When PbH2 (space group P4/nmm) is calculated with r2SCAN+rVV10, the states at Fermi level with spin-orbit coupling is 0.12 per eV per atom.
We ran DFT (r2SCAN) on HfPtZn2 (space group Cmcm) and found that its states at Fermi level with spin-orbit coupling is 0.27 per eV per atom and its cohesive energy with spin-orbit coupling is 4.20 eV/atom.
We ran DFT (r2SCAN) on ScCo2IrB (space group P4/mmm) and found that its states at Fermi level with spin-orbit coupling is 0.33 per eV per atom and its cohesive energy with spin-orbit coupling is 5.63 eV/atom.
We ran r2SCAN+rVV10 on TaRuSe4 (space group Pmn21) and found that its states at Fermi level with spin-orbit coupling is 0.15 per eV per atom.
We ran DFT (r2SCAN) on SrPt2Al5 (space group Immm) and found that its states at Fermi level with spin-orbit coupling is 0.30 per eV per atom.
When TmPdSn (space group P-62m) is calculated with DFT (r2SCAN), the states at Fermi level with spin-orbit coupling is 0.33 per eV per atom.
We ran r2SCAN+U on AgMn2SnCl8 (space group P2/m) and found that its states at Fermi level with spin-orbit coupling is 0.06 per eV per atom.
When Ta4Au (space group Fmmm) is calculated with DFT (r2SCAN), the states at Fermi level with spin-orbit coupling is 0.89 per eV per atom.
We ran DFT (r2SCAN) on NaCu2SnF8 (space group Cmmm) and found that its states at Fermi level with spin-orbit coupling is 0.31 per eV per atom.
When Ba3SrPt (space group C2/m) is calculated with r2SCAN+rVV10, the states at Fermi level with spin-orbit coupling is 0.65 per eV per atom.
We ran DFT (r2SCAN) on La2Pd2Pb (space group P4/mbm) and found that its states at Fermi level with spin-orbit coupling is 0.54 per eV per atom.
We ran DFT (r2SCAN) on BaPd2Au (space group R-3m) and found that its states at Fermi level with spin-orbit coupling is 0.32 per eV per atom.